{"compound": "Cu2Ge3O8", "space_group": "No. 12", "method": "DFT-r2SCAN", "splitting between the top valence band and the next same-spin band [eV]": 0.33}